First-principles data

formula  space group  case  functional  remark  result  observed
Ti₂HfTe₆  P3̄1c  -  DFT-LDA  -  density of electronic states g(E) within roughly 0.4 eV on either side of the Fermi level 0.514 states/eV per atom  -
CdSe  P42/mnm  +4.5% biaxial strain in the (100) plane  DFT (PBEsol)  -  theoretical Eg^dir 0.445 eV  unstrained CdSe (P63mc): band gap 1.74 eV (300 K)
Mo₂Na₈N₄SO₃  P1  at a pressure of 2.5 GPa  r2SCAN meta-GGA  -  longest O–neighbour distance in the first coordination sphere 1.890 Å; volumetric change -4.955 %  -
InCu₂TlCl₆  R3̄  ε_[112̄0] = -2.25%, uniaxial  HSE06 hybrid DFT  -  lattice constant c 22.10 Å; theoretical density 3.841 g/cm^3; mean nearest-neighbor separation 2.382 Å; minimum first-shell distance around Cl 2.249 Å; longest Cl–neighbour distance in the first coordination sphere 2.264 Å; mean lateral strain ε_lat 1.081 %  -
Hf₃Sb₂  R3̄m  -  r2SCAN meta-GGA  -  theoretical density 10.74 g/cm^3; mean nearest-neighbor separation 2.957 Å; lattice constant a 6.199 Å; lattice constant c 21.71 Å; average nearest-neighbor distance at the 11-coordinate Hf site 3.077 Å  -
Cd3In2Al  Cmmm  -2.4% biaxial strain in the (001) plane  BEEF-vdW  -  density of electronic states g(E) within roughly 0.2 eV on either side of the Fermi level 0.361 states/eV per atom  -
Sn2HfBr8  C2/m  -  rev-vdW-DF2  -  mean radius of the first coordination shell around the bromine site 2.694 Å  -
Ni₂Ag₃F₇  I4/mmm  at a pressure of 16 GPa  r2SCAN meta-GGA  -  magnetization M 0.33 μ_B/atom  -
Cu₃Mg₂Ge  P6₃/mmc  -  DFT (PBEsol)  -  density of electronic states g(E) within roughly 0.4 eV on either side of the Fermi level 0.230 states/eV per atom  -
MgPb₄S₂Se₃  R3̄m  -  optB88-vdW  -  formation enthalpy -0.80 eV atom⁻¹  -
Zr₆Ge₂N  P3̄1m  -2% equibiaxial strain in (112̄0)  r2SCAN meta-GGA  -  atomic volume 20.1 Å³ per atom  -
InAsS3Se  P1  -  DFT (PBEsol)  -  ε(0) 12.3  -
CrCo2Ge  Fm-3m  -3% biaxial strain in the (110) plane  DFT (PBEsol)  -  density of electronic states g(E) within roughly 0.2 eV on either side of the Fermi level 0.595 states/eV per atom; Fermi-surface average of vF 1.905 10⁵ m/s; spin polarisation in the vicinity of the Fermi level 91.86 %; largest local spin magnetic moment μ_spin 2.059 μ_B; magnetocrystalline anisotropy K per atom (K > 0 for an easy axis) 0.004 meV atom⁻¹; MCA energy density (+ easy axis, − easy plane) 0.053 MJ/m³  -
PtRbCsCl₄Br₂  I4̄m2  -  HSEsol  -  bulk modulus B0 12 GPa  -
Ca4Ti3O10  I4/mmm  -  SCAN0  -  theoretical Eg^dir 4.974 eV  -
Fe2Mn2Pd3  R3m  -  HSE06 hybrid DFT  not the ground state  density of electronic states g(E) within roughly 0.2 eV on either side of the Fermi level 0.390 states/eV per atom; spin polarisation in the vicinity of the Fermi level -42.24 %; largest local spin magnetic moment μ_spin 4.024 μ_B  -
Zn₃FeHf₄  P4/mmm  AFM, alternating (001) planes  HSE06 hybrid DFT  -  density of electronic states g(E) within roughly 0.4 eV on either side of the Fermi level 0.337 states/eV per atom; largest local spin magnetic moment μ_spin 1.889 μ_B  -
Ni₂Fe₇  P3̄m1  +1.2% equibiaxial strain in (0001)  r2SCAN meta-GGA  -  magnetization M 2.38 μ_B/atom  -
C18H24N2O4  P-1  -  r2SCAN0  -  theoretical Eg^dir 2.481 eV  -
WSb4  C2/c  -  DFT (PBEsol)  -  density of electronic states g(E) within roughly 0.2 eV on either side of the Fermi level 0.399 states/eV per atom; VRH shear modulus G 28.07 GPa; Young's modulus E in the Hill approximation 74.80 GPa; Poisson's ratio (Hill) 0.333; polycrystalline longitudinal sound velocity 3.629 km s⁻¹; transverse acoustic velocity vT in polycrystalline form 1.817 km s⁻¹  -
AgCuNi₈  P4/m  -  r2SCAN meta-GGA  -  atomic volume 11.3 Å³ per atom  -
CoLiRbSe₂  I4̄m2  -  DFT (PBEsol)  not the ground state  density of electronic states g(E) within roughly 0.2 eV on either side of the Fermi level 0.595 states/eV per atom; spin polarisation in the vicinity of the Fermi level -40.41 %; largest local spin magnetic moment μ_spin 2.040 μ_B  -
Mo₂HfSi₃C₆  P3m1  -  M06-SX  -  theoretical E_gap 0.00 eV  -
W₃Se₄STe  Cm  -  rev-vdW-DF2  -  atomic volume 21.1 Å³ per atom  -
SnPtHf₆  P3̄  ε_biax = +4.5% in the (0001) plane, all other strains zero  DFT (PBEsol)  -  density of electronic states g(E) within roughly 0.4 eV on either side of the Fermi level 0.906 states/eV per atom; strain-induced change in total energy 68.34 meV atom⁻¹; average of the two in-plane principal stresses (tension taken as positive) 11.04 GPa  -
Ag2Al2S2TeSe  P1  P1 order with 58% unlike pairs  DFT (PBEsol)  -  total energy minus that of the P1 configuration in which 67% of pairs are unlike 62.28 meV atom⁻¹  -
Co₃RhC  Pm3̄m  -  DFT-LDA  doubtful: it includes the strain energy of another functional's geometry  formation enthalpy 0.23 eV atom⁻¹  -
W₃CrC₂N₂  P3m1  -  MACE-MPA-0 (machine-learned potential)  -  elastic constant C44 155.5 GPa; Poisson's ratio (Hill) 0.310; polycrystalline longitudinal sound velocity 6.794 km s⁻¹; transverse acoustic velocity vT in polycrystalline form 3.564 km s⁻¹; ΘD (elastic) 555.0 K  -
Zn2MoO4  C2/c  -1.2% uniaxial strain along [010]  WC  doubtful  average electron effective mass 0.45 m₀  -
Co₆TaHf₂Sc₃  Cmmm  -  r2SCAN+rVV10  -  magnetization M 0.35 μ_B/atom  -
TaAg2Al2Ge  I4/mmm  -  HSE06 hybrid DFT  -  atomic volume 17.1 Å³ per atom  -
AgNaI₆  P1̄  -  DFT (PBEsol)  -  theoretical E_gap 0.37 eV  -